Computed values

orthorhombic Co3FeMn2P3 (Amm2, orthorhombic) was studied in LDA (remark: doubtful: it includes the strain energy of another functional's geometry), where its formation energy referenced to the P-62m phases of MnCoP and FeCoP equals -3.248 meV per atom.